Calculated properties

Cu4InGaAl2S8 (Amm2, No. 38), uniaxial strain ∥ [100]: +1% | DFT-LDA | calculated band gap 0.59 eV
Au3Ag4Cu2Bi3 (P3m1, No. 156) | HSE | calculated band gap 0.00 eV
h-BN (P63/mmc), +1% uniaxial strain along [1-100] | HSE | calculated band gap 4.74 eV; vs lab value: unstrained BN (hexagonal, P63/mmc): band gap = 5.8 eV (298 K)
C12O12Ru4S4 (I-43m, No. 217), under 4.5 GPa | DFT-LDA | calculated band gap 2.27 eV
Cu2HgSnS3Se (Cm, No. 8) | r2SCAN0 | calculated band gap 1.39 eV
FeCo3Ni4 (Immm, No. 71), (100) in-plane biaxial strain of -0.8% | PBEsol+DMFT | calculated band gap 0.00 eV
HfZr2C2 (Immm, No. 71) | GGA-PBEsol | calculated band gap 0.00 eV
monoclinic AlNbO4, +4.5% shear, axes [100] and [010] | DD-RSH-CAM | calculated band gap 6.78 eV
CH3F (P21/c, No. 14), under 4 GPa | HSE06+D3(BJ) (remark: doubtful: the cells may differ in a second way, such as a distortion that only some of them made, so their differences needn't come from the stated change) | calculated band gap 8.85 eV
Sr2Si3 (Cmcm, No. 63), (001) in-plane biaxial strain of +2.4% | r2SCAN-L | calculated band gap 0.00 eV
Ag6Pd (R-3, No. 148) | HSE | calculated band gap 0.00 eV
cubic perovskite CaCrO3 | r²SCAN (remark: not the ground state) | calculated band gap 0.00 eV
NbV4Rh (F-43m), +3% uniaxial strain along [001] | r²SCAN | calculated band gap 0.00 eV
CrRuP (Pnma, No. 62), under 2.5 GPa | HSE | calculated band gap 0.36 eV
CaSbAsO6 (P-31m, No. 162) | r2SCANh | calculated band gap 4.43 eV
Sr2AlGaSn2H2 (P3m1, No. 156) | HSE | calculated band gap 0.92 eV